Calculations on C28H24N2O4Se4 (P-1, no. 2) with HSE06+D3 yield a calculated density of 1.905 g/cm^3, a mean nearest-neighbour (NN) spacing of 1.210 angstrom, a lattice parameter a of 4.926 angstrom, a unit cell dimension b of 11.07 angstrom, a c-axis length of 12.94 angstrom and an average Se-site bond length (2 nearest neighbors) of 1.864 angstrom.

With r2SCAN, we obtain for La2SSe2 (C2/m) a calculated density of 4.615 g/cm^3, a mean nearest-neighbour (NN) spacing of 2.927 angstrom, a lattice parameter a of 7.460 angstrom, a unit cell dimension b of 13.04 angstrom, a c-axis length of 7.246 angstrom and a β (conventional cell) of 107.2 degrees.